Computed values

We ran PBEsol on Cu2HgSnTe4 in I-42m (+0.75% shear strain between [110] and [001]) and found that its lowest optical-branch frequency at the BZ center (negative for an imaginary mode) is 36.18 1/cm.

When Cs2ZnH4 in I4/mmm is calculated with AM05, the mean clamped-ion dielectric constant is 4.861, the long-wavelength refractive index n∞ averaged over polarisation directions is 2.205 and the ne − no is -0.264.